Simulation summary

initially bare AlN(10-10), after replacing 3.2 N per nm² by 3 F each, 0.93 nm² cell / r2SCAN+rVV10 (remark: from a provisional projection) / ICOHP(F-Al), mean for added F bonded to 1 Al -7.90 eV / avg. F-Al bond order from ICOBI, added F on 1 Al 0.67
F adsorbed on clean Al(100), coverage 25.1 nm⁻², 1.27 nm² cell / r2SCAN+rVV10 (remark: a rebuilt layer, which a real surface needn't reach; from a provisional projection) / ICOHP(F-Al), mean for added F bonded to 2 Al -4.95 eV / avg. F-Al bond order from ICOBI, added F on 2 Al 0.37
initially clean amorphous Al2O3 after adsorption of 7.2 HF/nm², 1.11 nm² cell / r2SCAN+rVV10 (remark: a rebuilt layer, which a real surface needn't reach; from a provisional projection; one patch of a glass that a learned potential made) / ICOHP(F-Al), mean for added F bonded to 1 Al -7.46 eV / avg. F-Al bond order from ICOBI, added F on 1 Al 0.61